Q: What does r²SCAN give for the (10-10) facet of hexagonal CrIr₂ (P-62m) (film thickness 18.5 Å) (remark: doubtful)?
A: The E_vac − EF is 5.01 eV.

Task: estimate the r²SCAN result for the (100) facet of orthorhombic Cu₅Sn (Cmmm) (film thickness 7.6 Å).
Answer: E_vac − EF 4.44 eV

Q: What does PBEsol give for the (110) surface of WRuGe2 (Fm-3m) (8.6 Å film)?
A: The E_vac − EF is 4.65 eV.

Task: estimate the PBEsol result for Si substituting for Ga in a sheet of Mn2Ga2Se5 (25% Si) (remark: not the ground state; doubtful).
Answer: E_vac − EF 3.79 eV

Q: What does rVV10 give for a (100) thin film of TiMo₂Al₂ (≈10-Å-thick layer with the outermost Al substituted by Pt, indices in the ordered crystal's lattice basis)?
A: The E_vac − EF is 4.63 eV.

Task: estimate the HSE06 result for the (101) facet of tetragonal Pd₂AgCu₃ (P4/mmm) (film thickness 5.7 Å).
Answer: E_vac − EF 4.39 eV

Task: estimate the AM05 result for the (100) facet of monoclinic Fe₃Pt₄Ni₂ (C2/m) (film thickness 3.9 Å).
Answer: E_vac − EF 4.22 eV

Q: What does PBEsol give for the (100) surface of CaMgPd (Pnma) (14.5 Å film)?
A: The E_vac − EF is 3.83 eV.

Q: What does r2SCAN+SOC give for the (100) facet of tetragonal Zr₂WSi₂ (P4/mbm) (film thickness 13.3 Å)?
A: The E_vac − EF is 3.89 eV.

Task: estimate the HSE06 result for the (100) facet of tetragonal CaPd₂GeSi (I4mm) (film thickness 6.3 Å).
Answer: E_vac − EF 3.87 eV

Q: What does HSE06 give for the (11-20) facet of rhombohedral Sc₄PtNi₂Au (R-3m) (film thickness 4.6 Å)?
A: The E_vac − EF is 3.31 eV.

Task: estimate the PBEsol result for the (10-10) facet of trigonal PdNi₂Au₃Sn₆ (P-3m1) (film thickness 10.7 Å).
Answer: E_vac − EF 4.39 eV

Q: What does HSE06 give for the (100) surface of CaPdPtGe2 (P4/nmm) (8.6 Å film)?
A: The E_vac − EF is 4.11 eV.

Q: What does r²SCAN give for the (10-10) facet of hexagonal Sc₂CoAl₃ (P6₃/mmc) (film thickness 13.6 Å)?
A: The E_vac − EF is 3.55 eV.

Q: What does HSE06 give for a (101) thin film of EuRu₂As₂ (thickness ≈ 8 Å)?
A: The E_vac − EF is 4.74 eV.

Q: What does OFR2 give for the (100) surface of VNi5 (Cmmm) (7.0 Å film)?
A: The E_vac − EF is 4.76 eV.

Task: estimate the PBEsol result for the (110) facet of B2 ScIr (Pm-3m) (film thickness 9.0 Å) (remark: doubtful).
Answer: E_vac − EF 4.29 eV

Q: What does N12 give for the (101) facet of tetragonal Zr₄CuAs (P4/mcc) (film thickness 4.1 Å)?
A: The E_vac − EF is 3.32 eV.

Task: estimate the LDA result for the (100) facet of tetragonal YScSb (P4/nmm) (film thickness 4.3 Å).
Answer: E_vac − EF 3.47 eV

Task: estimate the LDA result for the (100) surface of Au3In5Sb (Imm2) (9.3 Å film).
Answer: E_vac − EF 4.43 eV

Task: estimate the HSE06 result for a (10-10) thin film of CoAuSn₄ (around 8 Å thick, {211} surface in the parent cubic setting).
Answer: E_vac − EF 4.45 eV

Q: What does HISS+SOC give for the (100) surface of YRh2B2C (I4/mmm) (3.7 Å film)?
A: The E_vac − EF is 4.08 eV.

Q: What does PBEsol give for the (100) facet of orthorhombic La₃Al₂Sn₂ (Immm) (film thickness 8.8 Å)?
A: The E_vac − EF is 3.54 eV.

Task: estimate the HSE06 result for the (110) facet of tetragonal Gd₂AgZn (P4/mmm) (film thickness 7.6 Å).
Answer: E_vac − EF 3.36 eV

Task: estimate the PBEsol result for a (110) thin film of RuCuZn₂ (≈8 Å thick, Cu → Ag substitution at the outermost Cu sites).
Answer: E_vac − EF 4.72 eV

Task: estimate the HSE06 result for the (11-20) facet of rhombohedral BaRhPd₂Ga₄ (R-3m) (film thickness 6.4 Å).
Answer: E_vac − EF 3.71 eV

Task: estimate the PBEsol result for the (100) surface of Y3Ir (Pnma) (10.7 Å film).
Answer: E_vac − EF 3.20 eV

Task: estimate the r2SCAN+rVV10 result for the (001) facet of orthorhombic HfPdAu₂ (Pmmn) (film thickness 20.0 Å).
Answer: E_vac − EF 4.64 eV

Task: estimate the LDA result for a (100) thin film of Mo₂CoB₂ (thickness ≈ 11 Å).
Answer: E_vac − EF 4.75 eV

Q: What does vdW-DF3-opt2 give for the (0001) facet of rhombohedral Ta₂Nb₅ (R-3m) (film thickness 13.3 Å)?
A: The E_vac − EF is 4.12 eV.

Q: What does HSEsol give for a 2D form of monoclinic NbFeS₅ (P2₁/m) (2-layer stack) (remark: doubtful: this k-mesh is coarse for a metal)?
A: The E_vac − EF is 4.97 eV.

Task: estimate the r2SCAN+SOC result for the (10-10) facet of hexagonal Hf₃PtAl₃Ge₂ (P-62m) (film thickness 17.6 Å).
Answer: E_vac − EF 3.69 eV